Calculated properties

According to r²SCAN, Pd<sub>2</sub>CuAu in R3m has a ⟨q<sub>Bader</sub>⟩(Pd) of -0.10 e, a ⟨q<sub>Bader</sub>⟩(Cu) of 0.25 e and a ⟨q<sub>Bader</sub>⟩(Au) of -0.05 e.
At the r²SCAN level, Fe<sub>4</sub>Co in C2/m shows a ⟨q<sub>Bader</sub>⟩(Fe) of 0.05 e and a ⟨q<sub>Bader</sub>⟩(Co) of -0.20 e.
At the r²SCAN level, Sc3Ru3GeSi2 in P-62m shows a ⟨q<sub>Bader</sub>⟩(Sc) of 1.58 e, a ⟨q<sub>Bader</sub>⟩(Ru) of -0.87 e, a ⟨q<sub>Bader</sub>⟩(Ge) of -0.18 e and a ⟨q<sub>Bader</sub>⟩(Si) of -0.98 e.
At the r²SCAN level, Ca<sub>2</sub>Ag<sub>5</sub>Zn in Cmcm shows a ⟨q<sub>Bader</sub>⟩(Ca) of 1.42 e, a ⟨q<sub>Bader</sub>⟩(Ag) of -0.49 e and a ⟨q<sub>Bader</sub>⟩(Zn) of -0.38 e.
According to r2SCAN+rVV10, Sr<sub>3</sub>P in Pnma has a ⟨q<sub>Bader</sub>⟩(P) of -2.18 e.
According to r²SCAN, Zr<sub>3</sub>Co<sub>2</sub>RuGa<sub>3</sub> in P-62m has a ⟨q<sub>Bader</sub>⟩(Zr) of 1.48 e, a ⟨q<sub>Bader</sub>⟩(Co) of -1.19 e, a ⟨q<sub>Bader</sub>⟩(Ru) of -1.08 e and a ⟨q<sub>Bader</sub>⟩(Ga) of -0.33 e.
At the r²SCAN level, B27 HfB shows a ⟨q<sub>Bader</sub>⟩(Hf) of 1.37 e and a ⟨q<sub>Bader</sub>⟩(B) of -1.37 e.
According to r²SCAN, Mg<sub>2</sub>Pt<sub>5</sub>Ga in Pbam has a ⟨q<sub>Bader</sub>⟩(Mg) of 1.65 e, a ⟨q<sub>Bader</sub>⟩(Pt) of -0.81 e and a ⟨q<sub>Bader</sub>⟩(Ga) of 0.75 e.
At the r²SCAN level, Ag<sub>9</sub>In<sub>2</sub>Sn in P4/mmm shows a ⟨q<sub>Bader</sub>⟩(Ag) of -0.12 e, a ⟨q<sub>Bader</sub>⟩(In) of 0.44 e and a ⟨q<sub>Bader</sub>⟩(Sn) of 0.25 e.
According to r²SCAN, La<sub>5</sub>Sn<sub>2</sub>As in I4/mcm has a ⟨q<sub>Bader</sub>⟩(La) of 1.02 e, a ⟨q<sub>Bader</sub>⟩(Sn) of -1.63 e and a ⟨q<sub>Bader</sub>⟩(As) of -1.83 e.
According to r2SCAN+rVV10, AgBr2Cl in Cm has a ⟨q<sub>Bader</sub>⟩(Ag) of 0.61 e, a ⟨q<sub>Bader</sub>⟩(Br) of -0.07 e and a ⟨q<sub>Bader</sub>⟩(Cl) of -0.47 e.
At the r²SCAN level, CuAsTe in Pnma shows a ⟨q<sub>Bader</sub>⟩(Cu) of 0.20 e, a ⟨q<sub>Bader</sub>⟩(As) of -0.02 e and a ⟨q<sub>Bader</sub>⟩(Te) of -0.18 e.
According to r²SCAN, Zr<sub>2</sub>NiAs in P2<sub>1</sub>/m has a ⟨q<sub>Bader</sub>⟩(Zr) of 1.47 e, a ⟨q<sub>Bader</sub>⟩(Ni) of -1.39 e and a ⟨q<sub>Bader</sub>⟩(As) of -1.55 e.
According to r2SCAN+rVV10, CsSnH in P2<sub>1</sub>/m has a ⟨q<sub>Bader</sub>⟩(Cs) of 0.72 e, a ⟨q<sub>Bader</sub>⟩(Sn) of -0.23 e and a ⟨q<sub>Bader</sub>⟩(H) of -0.49 e.
According to r2SCAN+rVV10, CsAmCl<sub>3</sub> in P4/mbm has a ⟨q<sub>Bader</sub>⟩(Cs) of 0.88 e, a ⟨q<sub>Bader</sub>⟩(Am) of 1.55 e and a ⟨q<sub>Bader</sub>⟩(Cl) of -0.81 e.
According to r²SCAN, CeVO4F in C2/m has a ⟨q<sub>Bader</sub>⟩(Ce) of 2.56 e, a ⟨q<sub>Bader</sub>⟩(V) of 2.29 e, a ⟨q<sub>Bader</sub>⟩(O) of -1.03 e and a ⟨q<sub>Bader</sub>⟩(F) of -0.71 e.
At the r2SCAN+rVV10 level, CsHgRhCl6 in P312 shows a ⟨q<sub>Bader</sub>⟩(Cs) of 0.90 e, a ⟨q<sub>Bader</sub>⟩(Hg) of 0.93 e, a ⟨q<sub>Bader</sub>⟩(Rh) of 1.05 e and a ⟨q<sub>Bader</sub>⟩(Cl) of -0.48 e.
At the r²SCAN level, ZrPd<sub>15</sub>Sn<sub>4</sub> in P4/mmm shows a ⟨q<sub>Bader</sub>⟩(Zr) of 1.83 e, a ⟨q<sub>Bader</sub>⟩(Pd) of -0.35 e and a ⟨q<sub>Bader</sub>⟩(Sn) of 0.86 e.
According to r²SCAN, BaNi<sub>2</sub>Zn in Pmma has a ⟨q<sub>Bader</sub>⟩(Ba) of 1.12 e, a ⟨q<sub>Bader</sub>⟩(Ni) of -0.33 e and a ⟨q<sub>Bader</sub>⟩(Zn) of -0.46 e.
According to r2SCAN+rVV10, C<sub>7</sub>H<sub>12</sub>ClCuN<sub>5</sub>O<sub>6</sub> in P-1 has a ⟨q<sub>Bader</sub>⟩(Cu) of 1.16 e, a ⟨q<sub>Bader</sub>⟩(C) of 1.04 e, a ⟨q<sub>Bader</sub>⟩(O) of -1.12 e, a ⟨q<sub>Bader</sub>⟩(N) of -1.11 e, a ⟨q<sub>Bader</sub>⟩(H) of 0.37 e and a ⟨q<sub>Bader</sub>⟩(Cl) of -0.67 e.
According to r2SCAN+rVV10, C<sub>12</sub>H<sub>18</sub>F<sub>4</sub>O<sub>6</sub> in P2<sub>1</sub>2<sub>1</sub>2 has a ⟨q<sub>Bader</sub>⟩(C) of 0.65 e, a ⟨q<sub>Bader</sub>⟩(H) of 0.11 e, a ⟨q<sub>Bader</sub>⟩(O) of -1.19 e and a ⟨q<sub>Bader</sub>⟩(F) of -0.68 e.
At the r²SCAN level, TiMo2Cr in F-43m shows a ⟨q<sub>Bader</sub>⟩(Ti) of 1.16 e, a ⟨q<sub>Bader</sub>⟩(Mo) of -0.56 e and a ⟨q<sub>Bader</sub>⟩(Cr) of -0.04 e.
At the r²SCAN level, LiSrP in P-6m2 shows a ⟨q<sub>Bader</sub>⟩(Li) of 0.84 e, a ⟨q<sub>Bader</sub>⟩(Sr) of 1.40 e and a ⟨q<sub>Bader</sub>⟩(P) of -2.24 e.
According to r2SCAN+rVV10, Tl<sub>2</sub>HfBr<sub>5</sub>Cl in I4mm has a ⟨q<sub>Bader</sub>⟩(Tl) of 0.77 e, a ⟨q<sub>Bader</sub>⟩(Hf) of 2.35 e, a ⟨q<sub>Bader</sub>⟩(Br) of -0.64 e and a ⟨q<sub>Bader</sub>⟩(Cl) of -0.69 e.